Simulation summary

[ωB97M-V//ωB97X-D3(BJ)] gaseous RhF2(NH2)⁺, quartet, cation of: amidodifluororhodium (remark: the doublet is spin-contaminated, so the true gap may differ much; a ground state's spin is unsure): ΔE_elec (doublet − quartet) = 0.11 eV
[r2SCAN] amorphous In-Ga-Zn oxide (In:Ga:Zn = 2:1:3), O atom (bonded to 4 Zn at 1.94 to 1.97 Å), defect-free, quenched sample 1 (remark: such values missed their lab check; a learned potential made the glass): ¹⁷O C_Q = -1.67 MHz, η (EFG) = 0.65
[r²SCAN-D4//ωB97X-D3(BJ)] gaseous Ir(O2CH)2⁻, singlet, anion of: bis(formato)iridium (remark: a ground state's spin is unsure): ΔE(singlet → triplet) excluding zero-point energy = 0.06 eV
[r²SCAN+rVV10] rhombohedral MoS₂, Naᵢ defect: Bader charge on Na for defect charge state q = +1 = 0.83 e
[r2SCAN] W [Im3̄m, no. 229], sheared along [111̄] on (112), cell otherwise free to relax (remark: past the first instability in r2SCAN): minimum eigenvalue of the acoustic tensor at 31.5% shear strain = -11.6 GPa
[LDA on r²SCAN geometries] Ru [P6₃/mmc, no. 194], glide on (0001) with slip vector 1/3[11̄00], 3% compressive strain normal to the plane, including the work done against the constant normal stress (remark: not checked against measurements): unstable stacking-fault energy, relaxed only along the normal = 1311 mJ/m², γ-surface energy at the full slip vector, atoms relaxed only perpendicular to the slip plane = 849 mJ/m²
[r2SCAN] Cl on O's site in a stack of amorphous Al2O3 between Mo(110) electrodes, 1.8 Å from the electrode's outer plane at interface 1, at a site bonded to 1 Al + 3 Mo, 8.9×10¹³ per cm² (remark: one site in one model; includes another atom's leaving its site; includes a wider rearrangement of the stack; only its sign was checked against measurements): ΔΦe, positive for increasing effective work function = -0.63 eV
[HSE06 on r²SCAN geometries] In₂O₃ in the amorphous phase, In atom (bonded to 6 O at 2.13 to 2.29 Å), sample 3, generated by quenching, no defect introduced (remark: such values missed their lab check, which had only other elements; a learned potential made the glass): ¹¹⁵In quadrupolar coupling constant C_Q = 173 MHz